DFT results

Hf36F in P-3m1, #164, spin-unpolarized
functional: r2SCAN meta-GGA
crystallographic density Dx: 13.18 g/cc
cohesive energy: 6.32 eV per atom
total DOS at the Fermi energy: 0.612 per eV per atom

ZrNbSi in Pnma, #62
functional: r2SCAN meta-GGA
crystallographic density Dx: 6.50 g/cc
decomposition energy (negative if stable): -51 meV/atom
cohesive energy: 6.41 eV per atom
total DOS at the Fermi energy: 0.56 per eV per atom

La2IrO6 in P212121, #19
functional: r2SCAN meta-GGA
crystallographic density Dx: 7.06 g/cc
decomposition energy (negative if stable): -42 meV/atom
cohesive energy: 6.04 eV per atom

AsTeSe2 in P1, #1
functional: r²SCAN+D4
crystallographic density Dx: 4.45 g/cc
decomposition energy (negative if stable): 58 meV/atom

Pt2BiSb in P-6m2, #187
functional: r²SCAN+rVV10
crystallographic density Dx: 13.79 g/cc
decomposition energy (negative if stable): 23 meV/atom
cohesive energy: 4.73 eV per atom
total DOS at the Fermi energy: 0.46 per eV per atom

ZrIrSn in P-62m, #189
functional: r2SCAN meta-GGA
crystallographic density Dx: 11.55 g/cc
decomposition energy (negative if stable): 18 meV/atom
cohesive energy: 6.17 eV per atom
total DOS at the Fermi energy: 0.15 per eV per atom

KInTe2 in I4/mcm
functional: r²SCAN+rVV10
crystallographic density Dx: 4.99 g/cc
decomposition energy (negative if stable): -91 meV/atom
cohesive energy: 3.01 eV per atom

Cu2ZnSiTe3S in Cm, #8
functional: r²SCAN+rVV10
crystallographic density Dx: 5.54 g/cc
decomposition energy (negative if stable): 45 meV/atom
cohesive energy: 3.46 eV per atom

ThGaGe in I41md, no spin
functional: r2SCAN meta-GGA
crystallographic density Dx: 9.26 g/cc
cohesive energy: 4.84 eV per atom
total DOS at the Fermi energy: 0.513 per eV per atom

Ni16TiSi15O48 in P1, #1
functional: r²SCAN+U
crystallographic density Dx: 4.17 g/cc
decomposition energy (negative if stable): 30 meV/atom

Zr6ZnGa in Pm-3, #200
functional: r2SCAN meta-GGA
crystallographic density Dx: 6.84 g/cc
decomposition energy (negative if stable): 46 meV/atom
cohesive energy: 5.04 eV per atom
total DOS at the Fermi energy: 0.38 per eV per atom

Ca5Al2Sb6 in Pbam, #55
functional: r²SCAN+rVV10
crystallographic density Dx: 4.35 g/cc
decomposition energy (negative if stable): -20 meV/atom
cohesive energy: 3.66 eV per atom
experimental value: density = 4.26 g/cm³ (Ca5Ga2As6 type, single crystal, directly measured density, not X-ray)